Simulation summary

## Ni2PtSe6 (R-3)
DFT (LDA) results
remark: doubtful: it includes the strain energy of another functional's geometry
alloy formation enthalpy from the P-3m1 parent compounds NiSe2 and PtSe2: 7.165 meV/atom